BaGa2GeS6 [P1] by r2SCAN+rVV10 => net moment 0.00 μB per atom
monoclinic P2H [#12] by optB88-vdW => net moment 0.00 μB per atom